First-principles data

Q: What does r²SCAN give for an Ar_i center in cubic boron arsenide?
A: The nearest-neighbour Ar–B distance, charge state +1 is 1.87 Å and the nearest-neighbour Ar–B distance, charge state 0 is 1.84 Å.